Crystal & Space group & Theory & States at the Fermi level [per eV per atom] \\
\hline
Ga2IrRhFe2Ti2 & P-4m2, #115 & r²SCAN & 0.027 \\
In9Au2La3 & Immm, #71 & r²SCAN & 0.34 \\